Task: estimate the ωB97X-D3(BJ) result for the gas-phase reaction SiCl(CH3)3 + CH3SH → SiCl(CH3)2(SCH3) + CH4.
Answer: Si-S distance (new bond, first product) 2.11 angstrom, Mayer bond order (MBO) of the newly formed Si–S bond in the first product 1.17, Hirshfeld stockholder charge on the first product's silicon atom 0.34 e, H-C distance (new bond, second product) 1.10 angstrom and MBO(H–C) for the new bond in the second product 1.00